DFT results

Crystal & System & Method & Remark & Lowest principal value of the elastic dipole (positive if it expands the crystal) (charge -3, Fermi level at the valence band top) [eV] & Middle principal value of the elastic dipole (positive if it expands the crystal) (charge -3, Fermi level at the valence band top) [eV] & Highest principal value of the elastic dipole (positive if it expands the crystal) (charge -3, Fermi level at the valence band top) [eV] \\
\hline
3C-gallium phosphide & Va$_{\mathrm{Ga}}$–Mg$_{\mathrm{Ga}}$, minimum-energy configuration at every charge state & HSE06 hybrid DFT & the pair may not be bound; not checked against measurements & -10.6 & -0.2 & 0.0 \\